Computed values

crystal & system & functional & remark & result \\
\hline
amorphous SiO2 with 4.1 OH per nm² & etch step (*O)2SiF2 + ClF3(g) → (*O)SiF3 + *OClF2 (ClF3 breaking the Si-O back bond; once the site has reacted with 1 HF), at the Si that starts bonded to F at 1.57, F at 1.58, O at 1.60 and O at 1.61 Å, whose 1.61 Å bond breaks, 1.45 nm² cell & r²SCAN+rVV10 & one patch of a glass that a learned potential made; one site of one small amorphous model; the surface is metastable, as it has a lower form & Si-F distance at the transition state (a bond that the reaction forms) 1.70 Å; O-Cl distance at the transition state (a bond that the reaction forms) 2.73 Å; fluorine–chlorine separation in the transition state for the bond that breaks 2.51 angstrom; silicon–oxygen separation in the transition state for the bond that breaks 1.69 angstrom \\
H-terminated Si(110) (one H per surface Si atom) & etch step (*Si)(*SiH)2Si• + PF5(g) → (*Si)(*SiH)2SiF + PF4(g) (the dangling bond taking F from PF5), cell area 1.25 nm² & r²SCAN+rVV10 & - & Si-F distance at the transition state (a bond that the reaction forms) 2.08 Å; fluorine–phosphorus separation in the transition state for the bond that breaks 1.80 angstrom; lower limit on the imaginary-mode frequency νi at the saddle point 208 1/cm \\